Computed values

* UCu2Si2 (P4/nmm, No. 129), neutral V_Cu (4-fold site), 30-atom cell, from the pure elements: PBEsol defect formation enthalpy ΔH_f 1.37 eV
* ScZr3N (Pm-3m), neutral Sc vacancy, 35-atom cell, from the pure elements: r²SCAN defect formation enthalpy ΔH_f 2.46 eV
* Ba6GaSb2 (P31m, No. 157), neutral Ga_i, 27-atom cell, from the pure elements: optPBE-vdW (remark: doubtful: it includes the strain energy of another functional's geometry) defect formation enthalpy ΔH_f -0.59 eV
* TaNi6Ga (P-6m2), neutral Ni vacancy (site 2 of 2), 24-atom cell, from the pure elements: r²SCAN defect formation enthalpy ΔH_f 1.57 eV
* Mo2Re2S5Te3 (Pm, No. 6), neutral V_Re (4-fold site), 48-atom cell, from the pure elements: MS-B86bl (remark: doubtful: it includes the strain energy of another functional's geometry) defect formation enthalpy ΔH_f 1.26 eV
* GaAlTeSe (P3m1, No. 156), neutral V_Se (site 1 of 4), 48-atom cell, from the pure elements: rVV10 defect formation enthalpy ΔH_f 2.73 eV
* Sc5PtNi4 (P4/mmm, No. 123), neutral Pt_Sc (site 2 of 3), 40-atom cell, from the pure elements: PET-MAD-S 1.6 (machine-learned potential) defect formation enthalpy ΔH_f -0.15 eV
* SnGe5 (P2_1, No. 4), neutral V_Ge (site 4 of 5), 24-atom cell, Sn-rich: HSE06 (remark: doubtful: it includes the strain energy of another functional's geometry) defect formation enthalpy ΔH_f 2.27 eV
* Ti3WSi8 (C222, No. 21), neutral V_Si (next to 9 Si, 4 Ti and 1 W), 24-atom cell, from the pure elements: PET-OMat-S (machine-learned potential) defect formation enthalpy ΔH_f 1.96 eV
* La2Rh3ZnP4 (P-4m2, No. 115), neutral V_P (site 2 of 3), 30-atom cell, from the pure elements: PET-OMat-S (machine-learned potential) defect formation enthalpy ΔH_f 1.65 eV
* Ca2Pt4Zn3Ga (P-4m2, No. 115), neutral Ga_Pt (site 1 of 3), 30-atom cell, from the pure elements: PBEsol defect formation enthalpy ΔH_f 0.84 eV
* RbAsO2 (Pbcm, No. 57), neutral V_As, 32-atom cell, from the pure elements: HSE06 (remark: doubtful: it includes the strain energy of another functional's geometry) defect formation enthalpy ΔH_f 6.46 eV
* NiAl4 (I4/mmm, No. 139), neutral Ni_Al (13-fold site), 45-atom cell, Al-rich: HSE06 (remark: doubtful: it includes the strain energy of another functional's geometry) defect formation enthalpy ΔH_f 0.95 eV
* ScZnCrO4 (Imma, No. 74), neutral V_Sc, 28-atom cell, from the pure elements: optB88-vdW (remark: doubtful: it includes the strain energy of another functional's geometry) defect formation enthalpy ΔH_f 8.68 eV
* Cd4Hg2SSe5 (R3), neutral Cd vacancy (site 1 of 2), 24-atom cell, from the pure elements: r²SCAN defect formation enthalpy ΔH_f 3.75 eV
* Ga8P5Sb3 (R3, No. 146), neutral V_P (site 2 of 3), 32-atom cell, from the pure elements: r²SCAN defect formation enthalpy ΔH_f 1.57 eV
* CuIn2S2Se2 (C2, No. 5), neutral V_Se, 35-atom cell, from the pure elements: LDA (remark: doubtful: it includes the strain energy of another functional's geometry) defect formation enthalpy ΔH_f 0.98 eV
* Ta13W3 (Amm2), neutral H interstitial, 32-atom cell, W-rich: optB88-vdW (remark: doubtful: it includes the strain energy of another functional's geometry) defect formation enthalpy ΔH_f -0.39 eV
* In4Ga4As3Sb5 (Pmm2, No. 25), neutral As_i, 32-atom cell, from the pure elements: WC (remark: doubtful: it includes the strain energy of another functional's geometry) defect formation enthalpy ΔH_f 2.07 eV
* ZrPtSe2Te2 (P3m1, No. 156), neutral Zr_Pt (next to 3 Se and 3 Te), 36-atom cell, from the pure elements: r²SCAN (remark: doubtful: it includes the strain energy of another functional's geometry) defect formation enthalpy ΔH_f -1.44 eV
* NiCu7Zn4 (P-1), neutral Cu vacancy (next to 6 Cu and 6 Zn), 24-atom cell, from the pure elements: LDA (remark: doubtful: it includes the strain energy of another functional's geometry) defect formation enthalpy ΔH_f 0.97 eV
* Ni3Sb (Pm-3n), neutral N interstitial, 32-atom cell, Ni-rich: WC (remark: doubtful: it includes the strain energy of another functional's geometry) defect formation enthalpy ΔH_f 1.03 eV
* Ga3Al5P6As2 (Pm, No. 6), neutral V_Al (site 2 of 5), 32-atom cell, from the pure elements: r²SCAN defect formation enthalpy ΔH_f 5.45 eV
* La3MnGaS7 (P63), neutral La vacancy, 24-atom cell, from the pure elements: HSE06 (remark: not the ground state; doubtful: it includes the strain energy of another functional's geometry) defect formation enthalpy ΔH_f 9.19 eV